Relaxed structures from a DFT study of an O vacancy near the interface of amorphous Al2O3 on β-Ga2O3(-201)

They can include metastable forms and reference structures, such as a clean host or a free molecule. Learned potentials proposed many of the starting structures, and made any amorphous part.

A reaction's end (Al48Ga60H2O161, charge +2), relaxed in r2SCAN:
271
Lattice="10.5862 0 0 0.3246 10.5813 0 0 0 25.3893" pbc="T T T"
Al 0.449 9.946 0.048
Ga 5.963 8.69 0.138
Ga 3.676 6.658 0.241
Ga 7.821 0.155 0.43
Ga 9.874 2.256 0.37
Ga 1.684 4.236 0.47
O 3.377 4.857 0.822
O 5.445 6.948 0.785
O 7.605 9.079 1.03
O 0.981 2.669 1.095
O 0.398 5.523 1.078
O 4.76 9.959 1.103
O 9.583 0.476 1.187
O 3.881 1.917 1.246
O 6.202 4.027 1.164
O 8.384 6.143 1.171
O 6.647 1.444 1.259
O 2.603 7.702 1.285
O 10.482 8.499 1.313
O 1.842 10.436 1.322
O 8.807 3.398 1.406
Ga 6.455 5.889 2.026
Ga 4.34 3.764 2.095
Ga 2.077 1.603 2.244
Ga 8.688 8.03 2.193
Ga 3.21 9.28 2.173
Ga 1.036 7.191 2.253
Ga 5.066 0.796 2.425
Ga 7.269 2.905 2.487
Ga 9.379 4.953 2.488
Ga 10.841 10.115 2.644
O 4.939 5.313 3.131
O 2.762 3.214 3.166
O 7.119 7.364 3.159
O 3.318 0.384 3.303
O 5.507 2.526 3.339
O 9.896 6.718 3.265
O 7.667 4.639 3.365
O 2.073 6.035 3.433
O 4.285 8.191 3.422
O 1.49 8.832 3.412
O 0.628 1.079 3.498
O 9.257 9.449 3.462
O 6.454 10.259 3.511
O 8.325 1.77 3.602
O 10.52 3.933 3.575
Ga 3.785 6.498 3.959
Ga 5.986 8.538 4.016
Ga 1.66 4.361 4.073
Ga 7.793 0.105 4.157
Ga 10.009 2.268 4.153
Ga 9.764 6.878 5.134
Ga 3.204 0.515 5.158
Ga 5.387 2.643 5.195
Ga 7.569 4.764 5.212
Ga 1.392 8.948 5.25
O 4.901 0.958 5.73
O 9.27 5.207 5.743
O 7.08 3.081 5.766
O 0.855 7.277 5.755
O 3.073 9.431 5.766
O 4.234 3.837 5.943
O 1.5 4.485 5.941
O 6.418 5.958 5.95
O 3.673 6.603 5.871
O 5.869 8.708 5.904
O 7.694 0.257 6.001
O 2.073 1.71 5.968
O 9.878 2.387 6.004
O 8.618 8.05 5.954
O 10.804 10.16 5.984
Ga 4.862 5.378 6.933
Ga 4.11 8.346 6.941
Ga 0.515 1.129 6.974
Ga 8.116 2.022 7.013
Ga 2.69 3.246 6.964
Ga 10.3 4.138 6.987
Ga 1.911 6.227 6.954
Ga 7.062 7.485 6.95
Ga 9.243 9.583 6.974
Ga 6.264 10.477 6.973
O 9.329 0.767 8.003
O 6.563 1.433 8.022
O 0.932 2.893 7.994
O 8.747 3.56 8.031
O 3.12 5.016 7.986
O 0.366 5.649 8.019
O 5.29 7.118 7.978
O 2.543 7.767 7.971
O 7.47 9.222 7.992
O 4.731 9.882 7.994
O 1.543 0.069 8.232
O 3.724 2.196 8.222
O 5.892 4.326 8.225
O 8.084 6.429 8.231
O 10.27 8.529 8.233
Ga 3.249 0.502 8.747
Ga 5.414 2.642 8.773
Ga 7.585 4.757 8.787
Ga 9.787 6.844 8.773
Ga 1.392 8.956 8.755
Ga 9.218 0.888 9.843
Ga 0.811 3.029 9.838
Ga 3.005 5.139 9.838
Ga 5.188 7.242 9.83
Ga 7.365 9.346 9.839
O 0.313 1.356 10.432
O 2.498 3.472 10.431
O 9.042 9.803 10.445
O 4.682 5.587 10.461
O 6.866 7.682 10.453
O 3.134 0.635 10.623
O 5.313 2.762 10.65
O 10.241 4.217 10.636
O 4.029 8.43 10.62
O 1.269 9.078 10.628
O 6.209 10.546 10.626
O 8.068 2.079 10.651
O 7.487 4.877 10.673
O 1.86 6.317 10.678
O 9.681 6.976 10.655
Ga 1.371 0.271 11.607
Ga 6.497 1.506 11.621
Ga 3.547 2.395 11.64
Ga 8.693 3.631 11.627
Ga 2.478 7.868 11.635
Ga 10.105 8.715 11.643
Ga 4.656 9.969 11.607
Ga 5.724 4.51 11.685
Ga 0.284 5.747 11.651
Ga 7.909 6.613 11.687
O 10.734 10.258 12.644
O 4.744 1.16 12.699
O 2.007 1.795 12.667
O 6.951 3.266 12.724
O 4.164 3.931 12.683
O 6.359 6.033 12.742
O 8.556 8.139 12.691
O 2.886 9.61 12.654
O 9.14 5.397 12.754
O 0.701 7.515 12.771
O 7.512 0.441 12.88
O 9.722 2.583 12.868
O 1.296 4.686 12.89
O 5.677 8.91 12.875
O 3.478 6.864 12.961
Ga 9.233 0.882 13.301
Ga 0.842 2.992 13.4
Ga 2.993 5.152 13.384
Ga 7.381 9.325 13.389
Ga 5.186 7.247 13.46
Al 2.77 9.759 14.405
Al 4.65 1.216 14.476
Al 6.909 3.329 14.493
Al 9.164 5.476 14.535
Al 0.574 7.653 14.555
O 4.433 10.163 14.937
O 6.278 1.732 15.022
O 1.29 0.283 15.148
O 8.557 3.86 15.078
O 0.202 5.978 15.144
O 2.159 8.262 15.147
O 9.093 0.985 15.171
O 5.716 4.476 15.228
O 2.959 5.103 15.224
O 3.513 2.314 15.333
O 0.72 2.974 15.267
O 5.392 7.335 15.348
O 10.015 8.789 15.349
O 7.259 9.427 15.275
O 8.063 6.626 15.366
Al 6.478 5.983 15.885
Al 1.858 1.75 16.031
Al 4.055 3.893 16.037
Al 7.282 0.617 16.103
Al 9.582 2.615 16.114
Al 5.495 9.061 16.089
Al 10.564 10.371 16.133
Al 1.501 5.261 16.359
Al 8.532 8.377 16.373
Al 2.34 8.339 16.947
H 9.752 5.051 17.029
O 5.652 0.036 17.083
O 0.1 1.417 17.128
O 7.946 2.239 17.055
O 10.33 4.297 17.245
O 3.964 9.024 17.236
O 8.723 10.191 17.217
O 1.557 6.796 17.346
O 2.566 4.147 17.377
O 7.111 5.119 17.44
O 1.047 9.488 17.441
O 2.604 1.028 17.547
O 6.892 7.891 17.487
O 5.015 3.569 17.608
O 9.415 7.237 17.648
Al 4.081 0.112 17.936
Al 6.796 3.319 17.949
Al 7.932 6.481 18.17
Al 1.059 0.453 18.309
Al 3.724 4.143 18.7
Al 0.373 7.45 18.739
Al 7.808 0.573 18.816
O 6.569 1.94 19.114
Al 10.168 4.148 19.077
H 8.549 4.046 19.184
Al 6.556 8.366 19.244
O 4.138 5.586 19.617
O 10.704 5.772 19.589
O 2.061 7.913 19.632
O 4.352 0.461 19.671
O 4.85 8.398 19.711
O 7.534 9.701 19.722
O 0.494 2.89 19.848
O 7.444 6.858 19.78
O 9.159 0.738 19.868
O 10.273 8.611 19.93
O 1.169 0.176 19.971
O 3.462 2.959 19.975
Al 3.571 7.191 20.124
Al 5.182 2.09 20.29
Al 4.362 9.764 20.841
Al 10.535 1.284 20.932
Al 1.944 3.09 20.857
O 5.805 3.733 20.945
Al 1.201 9.116 20.898
Al 9.048 9.637 20.904
Al 5.013 5.306 21.337
Al 0.323 5.854 21.351
Al 7.979 6.513 21.447
O 1.654 4.681 21.689
O 9.23 5.238 21.819
O 4.079 6.866 21.785
O 2.886 9.438 21.8
O 8.633 8.057 21.949
O 10.584 10.259 21.925
O 5.375 1.484 21.969
O 1.57 1.833 21.968
O 0.893 7.366 22.021
O 6.388 6.242 22.086
O 5.551 9.321 22.062
O 9.497 2.228 22.231
O 7.81 0.014 22.305
O 4.268 4.399 22.741
Al 6.151 0.08 22.753
Al 5.598 3.142 22.775
Al 5.468 7.654 22.844
Al 8.884 3.738 22.919
Al 9.242 0.673 23.243
Al 2.641 4.766 23.201
O 7.183 3.711 23.486
Al 3.086 9.421 23.599
Al 1.73 1.728 23.704
Al 8.616 8.292 23.713
Al 0.973 7.384 23.767
O 6.904 7.968 23.996
O 3.049 0.543 24.113
O 2.051 3.415 24.167
O 2.194 6.151 24.218
O 9.856 7.039 24.245
O 4.258 8.168 24.185
O 1.508 8.968 24.28
O 0.225 1.036 24.364
O 5.267 2.424 24.41
O 9.752 4.163 24.407
O 9.399 9.741 24.404
O 6.19 10.503 24.5
O 8.257 1.682 24.675
Al 4.487 0.977 25.159
Al 6.814 2.888 25.161
Al 9.578 5.659 25.314

A reaction's end (Al48Ga60H2O161, charge +2), relaxed in r2SCAN:
271
Lattice="10.5862 0 0 0.3246 10.5813 0 0 0 25.3893" pbc="T T T"
Al 0.448 9.911 0.027
Ga 5.965 8.654 0.108
Ga 3.673 6.643 0.225
Ga 7.813 0.126 0.416
Ga 9.868 2.227 0.366
Ga 1.682 4.22 0.458
O 3.374 4.841 0.813
O 5.442 6.927 0.776
O 7.598 9.05 1.015
O 0.983 2.647 1.077
O 0.398 5.507 1.071
O 4.762 9.941 1.095
O 9.574 0.447 1.173
O 3.88 1.9 1.24
O 6.2 4.007 1.158
O 8.387 6.126 1.163
O 6.645 1.421 1.254
O 2.603 7.687 1.275
O 10.483 8.478 1.299
O 1.839 10.417 1.312
O 8.804 3.373 1.402
Ga 6.452 5.875 2.023
Ga 4.337 3.751 2.088
Ga 2.076 1.588 2.237
Ga 1.037 7.178 2.245
Ga 8.685 8.013 2.183
Ga 3.211 9.265 2.162
Ga 5.066 0.781 2.423
Ga 7.267 2.888 2.484
Ga 9.378 4.938 2.478
Ga 10.84 10.101 2.629
O 4.935 5.3 3.128
O 2.758 3.203 3.162
O 7.116 7.351 3.156
O 3.316 0.374 3.3
O 5.505 2.514 3.337
O 9.895 6.707 3.259
O 7.665 4.628 3.359
O 2.071 6.025 3.432
O 4.283 8.181 3.42
O 1.487 8.821 3.405
O 0.624 1.067 3.489
O 9.255 9.436 3.452
O 6.454 10.247 3.512
O 8.324 1.759 3.604
O 10.52 3.921 3.57
Ga 3.783 6.488 3.959
Ga 5.984 8.526 4.016
Ga 1.657 4.352 4.072
Ga 7.794 0.092 4.157
Ga 10.009 2.257 4.153
Ga 9.761 6.88 5.128
Ga 3.201 0.516 5.156
Ga 5.386 2.645 5.194
Ga 7.568 4.767 5.207
Ga 1.389 8.95 5.244
O 4.897 0.961 5.732
O 9.27 5.209 5.74
O 7.078 3.086 5.766
O 0.852 7.28 5.755
O 3.069 9.432 5.766
O 1.5 4.486 5.943
O 3.671 6.603 5.874
O 5.864 8.708 5.906
O 7.692 0.261 6.002
O 2.074 1.712 5.974
O 9.882 2.391 6.006
O 4.236 3.838 5.954
O 6.419 5.96 5.954
O 8.616 8.054 5.951
O 10.804 10.164 5.985
Ga 4.862 5.383 6.941
Ga 4.107 8.352 6.947
Ga 0.514 1.133 6.98
Ga 8.114 2.029 7.014
Ga 2.69 3.251 6.972
Ga 10.302 4.144 6.989
Ga 1.909 6.234 6.956
Ga 7.061 7.49 6.952
Ga 9.242 9.587 6.975
Ga 6.26 10.485 6.976
O 9.329 0.777 8.005
O 6.558 1.445 8.027
O 0.936 2.905 8.009
O 8.749 3.568 8.033
O 3.117 5.024 7.997
O 0.366 5.656 8.025
O 5.286 7.125 7.987
O 2.539 7.774 7.978
O 7.468 9.232 7.989
O 4.725 9.892 8.001
O 1.541 0.077 8.239
O 3.721 2.209 8.24
O 5.893 4.338 8.239
O 8.087 6.438 8.231
O 10.268 8.537 8.238
Ga 3.244 0.514 8.761
Ga 5.412 2.655 8.788
Ga 7.59 4.767 8.793
Ga 9.788 6.853 8.782
Ga 1.389 8.965 8.764
Ga 9.221 0.909 9.845
Ga 3.001 5.162 9.847
Ga 5.188 7.255 9.843
Ga 7.362 9.366 9.836
Ga 0.822 3.049 9.856
O 0.314 1.377 10.439
O 6.869 7.701 10.447
O 9.038 9.826 10.443
O 2.505 3.499 10.468
O 4.675 5.601 10.482
O 3.122 0.662 10.639
O 8.077 2.107 10.65
O 4.021 8.439 10.634
O 1.262 9.096 10.637
O 6.205 10.572 10.618
O 5.308 2.795 10.674
O 10.263 4.238 10.671
O 7.508 4.897 10.676
O 1.863 6.328 10.716
O 9.684 6.991 10.665
Ga 1.36 0.305 11.628
Ga 6.507 1.526 11.616
Ga 8.709 3.65 11.642
Ga 10.099 8.744 11.641
Ga 4.653 9.987 11.606
Ga 3.54 2.419 11.678
Ga 5.737 4.534 11.694
Ga 0.282 5.772 11.691
Ga 7.917 6.636 11.692
Ga 2.471 7.892 11.659
O 4.741 1.173 12.69
O 1.989 1.84 12.708
O 6.977 3.298 12.717
O 6.359 6.064 12.712
O 8.555 8.168 12.688
O 2.874 9.643 12.659
O 10.723 10.284 12.657
O 4.186 3.951 12.775
O 9.158 5.429 12.793
O 0.697 7.548 12.781
O 7.513 0.476 12.881
O 9.737 2.603 12.897
O 5.675 8.927 12.862
O 1.304 4.717 12.963
O 3.47 6.885 13.013
Ga 9.233 0.908 13.349
Ga 2.994 5.184 13.425
Ga 7.377 9.354 13.383
Ga 0.826 3.03 13.494
Ga 5.204 7.262 13.476
Al 2.758 9.824 14.406
Al 4.659 1.2 14.461
Al 6.984 3.377 14.479
Al 9.184 5.499 14.589
Al 0.551 7.736 14.557
O 4.421 10.179 14.949
O 6.249 1.81 15.005
O 1.261 0.358 15.142
O 8.596 3.879 15.084
O 2.142 8.331 15.14
O 9.053 1.03 15.206
O 5.855 4.57 15.232
O 0.239 6.036 15.152
O 7.251 9.475 15.248
O 3.513 2.337 15.281
O 5.358 7.345 15.332
O 0.74 3.139 15.402
O 3.022 5.056 15.362
O 8.097 6.647 15.411
O 9.988 8.83 15.367
Al 4.297 3.871 15.763
Al 1.837 1.799 16.019
Al 7.273 0.639 16.072
Al 6.526 6.161 16.113
Al 5.547 9.041 16.137
Al 10.477 10.423 16.177
Al 9.48 2.776 16.325
Al 1.523 5.4 16.301
Al 8.514 8.317 16.41
Al 2.351 8.433 16.931
O 7.82 2.238 17.043
O 5.657 0.097 17.057
O 0.058 1.481 17.169
O 8.703 10.199 17.218
O 1.596 6.885 17.313
O 6.761 7.902 17.295
O 3.963 9.081 17.253
O 1.038 9.55 17.441
O 2.604 1.109 17.537
O 4.776 3.631 17.489
O 7.093 5.037 17.531
O 9.701 4.294 17.571
O 9.452 7.265 17.635
O 1.959 4.299 17.791
Al 4.089 0.15 17.91
Al 6.599 3.278 17.856
Al 8.623 5.784 18.183
Al 1.06 0.515 18.305
Al 3.548 4.138 18.673
Al 0.417 4.185 18.726
Al 0.398 7.539 18.695
Al 7.707 0.488 18.797
O 6.415 1.913 19.041
Al 6.715 8.078 19.096
O 10.714 5.784 19.517
O 4.077 5.53 19.59
O 7.732 6.609 19.587
O 2.105 7.951 19.597
O 7.535 9.536 19.649
O 4.316 0.398 19.661
H 8.453 3.601 19.675
O 4.987 8.238 19.681
O 9.047 0.729 19.873
O 0.544 2.873 19.85
O 3.435 2.916 19.942
O 10.305 8.632 19.917
O 1.123 0.209 19.96
H 7.802 3.758 20.019
Al 3.59 7.16 20.086
Al 5.114 2.049 20.291
Al 4.442 9.635 20.767
Al 10.468 1.274 20.906
Al 1.96 3.009 20.913
O 5.784 3.69 20.927
Al 1.225 9.137 20.875
Al 9.029 9.598 20.871
Al 5.001 5.269 21.298
Al 0.322 5.801 21.306
Al 8.028 6.465 21.34
O 1.668 4.64 21.661
O 2.926 9.404 21.744
O 9.253 5.206 21.812
O 4.066 6.821 21.763
O 6.403 6.25 21.928
O 8.631 8.016 21.895
O 10.568 10.245 21.904
O 5.366 1.456 21.961
O 1.558 1.771 22.003
O 0.898 7.314 21.977
O 5.564 9.282 22.056
O 9.48 2.206 22.222
O 8.12 10.552 22.287
Al 6.141 0.05 22.743
O 4.276 4.376 22.728
Al 5.6 3.111 22.77
Al 5.487 7.612 22.8
Al 8.89 3.724 22.916
Al 9.234 0.638 23.228
Al 2.647 4.751 23.186
O 7.18 3.697 23.472
Al 3.104 9.393 23.552
Al 1.73 1.695 23.731
Al 0.975 7.358 23.721
Al 8.615 8.254 23.663
O 6.909 7.901 23.967
O 3.054 0.508 24.111
O 2.056 3.396 24.155
O 2.194 6.131 24.202
O 9.862 7.017 24.217
O 4.269 8.134 24.156
O 1.515 8.945 24.236
O 0.214 1.006 24.364
O 5.273 2.388 24.402
O 9.751 4.142 24.407
O 9.391 9.704 24.381
O 6.194 10.463 24.491
O 8.248 1.656 24.663
Al 4.49 0.941 25.161
Al 6.814 2.865 25.157
Al 9.583 5.649 25.301

A reaction's end (Al48Ga60H2O161, charge +2), relaxed in r2SCAN:
271
Lattice="10.5862 0 0 0.3246 10.5813 0 0 0 25.3893" pbc="T T T"
Al 0.447 9.916 0.036
Ga 5.965 8.668 0.119
Ga 3.669 6.645 0.233
Ga 7.81 0.135 0.417
Ga 9.867 2.227 0.371
Ga 1.674 4.22 0.483
O 3.369 4.845 0.821
O 5.442 6.932 0.771
O 7.6 9.06 1.02
O 0.97 2.65 1.098
O 0.391 5.513 1.073
O 4.764 9.947 1.098
O 9.573 0.452 1.178
O 3.88 1.907 1.243
O 6.195 4.017 1.164
O 8.384 6.132 1.158
O 6.645 1.43 1.256
O 2.601 7.692 1.278
O 10.481 8.483 1.301
O 1.839 10.421 1.316
O 8.79 3.381 1.386
Ga 6.448 5.878 2.022
Ga 4.337 3.755 2.092
Ga 2.075 1.589 2.244
Ga 1.034 7.184 2.249
Ga 8.683 8.017 2.184
Ga 3.21 9.27 2.165
Ga 5.064 0.786 2.426
Ga 7.263 2.893 2.488
Ga 9.374 4.943 2.473
Ga 10.837 10.105 2.635
O 4.933 5.305 3.129
O 2.755 3.207 3.162
O 7.113 7.354 3.152
O 3.314 0.376 3.301
O 5.503 2.518 3.339
O 9.891 6.711 3.258
O 7.665 4.631 3.357
O 2.068 6.027 3.429
O 4.282 8.183 3.418
O 1.485 8.824 3.407
O 0.623 1.067 3.495
O 9.253 9.438 3.454
O 6.453 10.249 3.511
O 8.324 1.762 3.598
O 10.515 3.924 3.564
Ga 3.78 6.491 3.959
Ga 5.983 8.529 4.014
Ga 1.652 4.355 4.071
Ga 7.792 0.096 4.155
Ga 10.007 2.26 4.152
Ga 9.758 6.88 5.127
Ga 3.198 0.515 5.158
Ga 5.382 2.645 5.196
Ga 7.565 4.767 5.205
Ga 1.386 8.949 5.246
O 4.895 0.959 5.73
O 9.267 5.208 5.737
O 7.076 3.084 5.762
O 0.849 7.278 5.752
O 3.067 9.431 5.763
O 4.229 3.838 5.948
O 1.495 4.485 5.939
O 6.414 5.959 5.948
O 3.667 6.603 5.871
O 8.612 8.054 5.947
O 5.862 8.707 5.903
O 7.688 0.262 5.999
O 2.069 1.712 5.969
O 9.877 2.391 6.003
O 10.799 10.164 5.981
Ga 4.857 5.382 6.936
Ga 7.057 7.489 6.948
Ga 4.104 8.349 6.943
Ga 0.51 1.132 6.976
Ga 8.11 2.027 7.013
Ga 2.685 3.25 6.968
Ga 10.297 4.143 6.986
Ga 1.906 6.231 6.954
Ga 9.238 9.587 6.973
Ga 6.258 10.483 6.974
O 9.325 0.775 8.001
O 6.553 1.444 8.023
O 0.931 2.901 8.001
O 8.743 3.567 8.027
O 3.112 5.021 7.993
O 0.361 5.655 8.019
O 5.282 7.121 7.981
O 2.536 7.772 7.972
O 7.465 9.23 7.986
O 4.723 9.887 7.996
O 1.539 0.074 8.232
O 3.717 2.204 8.231
O 5.887 4.333 8.23
O 8.082 6.436 8.223
O 10.266 8.536 8.232
Ga 3.243 0.509 8.754
Ga 5.405 2.653 8.785
Ga 7.583 4.765 8.785
Ga 9.783 6.851 8.774
Ga 1.387 8.962 8.759
Ga 9.215 0.904 9.841
Ga 0.817 3.039 9.847
Ga 2.994 5.153 9.846
Ga 5.183 7.246 9.835
Ga 7.358 9.362 9.833
O 0.31 1.368 10.434
O 6.864 7.695 10.439
O 9.034 9.82 10.44
O 2.5 3.487 10.457
O 4.67 5.594 10.474
O 3.126 0.647 10.629
O 8.063 2.1 10.638
O 4.018 8.423 10.635
O 1.263 9.092 10.63
O 6.2 10.566 10.613
O 5.296 2.79 10.67
O 10.254 4.231 10.652
O 7.493 4.893 10.665
O 1.852 6.328 10.692
O 9.678 6.989 10.654
Ga 1.364 0.283 11.612
Ga 6.497 1.521 11.612
Ga 8.694 3.648 11.622
Ga 10.097 8.734 11.637
Ga 4.65 9.976 11.601
Ga 3.54 2.416 11.672
Ga 5.715 4.53 11.697
Ga 0.279 5.765 11.671
Ga 7.908 6.63 11.678
Ga 2.466 7.875 11.659
O 10.723 10.273 12.65
O 4.746 1.17 12.691
O 1.996 1.812 12.682
O 6.956 3.292 12.707
O 6.356 6.056 12.711
O 8.551 8.158 12.687
O 2.881 9.624 12.654
O 4.163 3.953 12.776
O 9.141 5.421 12.761
O 0.698 7.546 12.768
O 7.508 0.468 12.874
O 9.722 2.594 12.867
O 1.299 4.703 12.927
O 5.675 8.916 12.854
O 3.458 6.859 13.016
Ga 9.229 0.898 13.322
Ga 0.828 3.009 13.423
Ga 7.375 9.345 13.383
Ga 2.965 5.17 13.482
Ga 5.19 7.253 13.46
Al 2.775 9.79 14.404
Al 4.675 1.198 14.463
Al 6.959 3.382 14.468
Al 9.172 5.5 14.549
Al 0.56 7.714 14.552
O 4.438 10.172 14.939
O 6.269 1.806 15.015
O 8.582 3.876 15.047
O 1.277 0.314 15.136
O 0.217 6.029 15.09
O 2.152 8.304 15.137
O 9.079 1.021 15.187
O 5.822 4.57 15.233
O 7.256 9.484 15.246
O 3.531 2.322 15.294
O 0.744 3.045 15.307
O 5.359 7.349 15.317
O 2.93 5.01 15.404
O 8.097 6.635 15.422
O 9.991 8.793 15.397
Al 4.258 3.877 15.805
Al 1.854 1.761 15.997
Al 7.293 0.634 16.069
Al 6.51 6.161 16.081
Al 5.543 9.055 16.119
Al 9.567 2.727 16.187
Al 10.502 10.396 16.17
Al 1.347 5.299 16.369
Al 8.515 8.289 16.447
Al 2.337 8.395 16.933
O 7.898 2.269 17.045
O 5.657 0.107 17.067
O 0.084 1.468 17.143
O 10.11 4.41 17.203
O 3.955 9.076 17.238
O 8.717 10.207 17.22
O 1.53 6.865 17.301
O 6.735 7.955 17.291
O 1.044 9.543 17.44
O 2.61 1.099 17.534
O 4.815 3.644 17.516
O 7.109 5.068 17.506
O 9.391 7.191 17.716
Al 4.085 0.149 17.912
Al 6.653 3.289 17.858
O 2.011 4.264 17.852
Al 8.803 5.528 17.996
Al 1.068 0.506 18.301
Al 0.408 4.169 18.747
Al 3.58 4.163 18.7
Al 0.404 7.497 18.72
Al 7.763 0.553 18.79
O 6.487 1.961 19.065
Al 6.611 8.269 19.053
H 8.796 4.45 19.242
H 6.876 5.958 19.388
O 0.3 5.788 19.537
O 4.139 5.573 19.595
O 2.111 7.972 19.59
O 7.544 9.609 19.646
O 4.342 0.446 19.66
O 7.422 6.709 19.681
O 4.928 8.336 19.677
O 9.093 0.733 19.875
O 0.565 2.849 19.858
O 10.297 8.621 19.919
O 1.145 0.2 19.959
O 3.474 2.95 19.98
Al 3.591 7.194 20.091
Al 5.157 2.091 20.296
Al 4.407 9.71 20.793
Al 10.501 1.286 20.91
Al 1.981 3.017 20.919
O 5.801 3.736 20.949
Al 1.224 9.137 20.872
Al 9.044 9.623 20.865
Al 4.975 5.286 21.348
Al 0.342 5.802 21.311
Al 7.993 6.461 21.436
O 1.668 4.629 21.699
O 9.25 5.227 21.811
O 4.073 6.856 21.763
O 2.912 9.426 21.764
O 8.615 8.024 21.884
O 10.578 10.247 21.906
O 5.393 1.482 21.963
O 1.578 1.773 22.008
O 6.383 6.226 22.036
O 0.904 7.322 21.984
O 5.556 9.311 22.055
O 9.497 2.21 22.226
O 8.132 10.555 22.29
Al 6.151 0.067 22.747
Al 5.614 3.134 22.781
O 4.264 4.381 22.757
Al 5.475 7.644 22.819
Al 8.899 3.727 22.909
Al 9.246 0.648 23.229
Al 2.634 4.739 23.22
O 7.196 3.708 23.485
Al 3.098 9.406 23.569
Al 1.734 1.697 23.738
Al 0.975 7.366 23.727
Al 8.618 8.281 23.662
O 6.912 7.942 23.969
O 3.061 0.518 24.121
O 2.052 3.389 24.186
O 2.194 6.139 24.212
O 9.855 7.031 24.212
O 4.267 8.153 24.166
O 1.513 8.951 24.249
O 0.22 1.01 24.371
O 5.284 2.405 24.409
O 9.761 4.158 24.396
O 9.398 9.717 24.384
O 6.201 10.482 24.495
O 8.254 1.66 24.663
Al 4.499 0.959 25.164
Al 6.828 2.879 25.165
Al 9.58 5.658 25.295
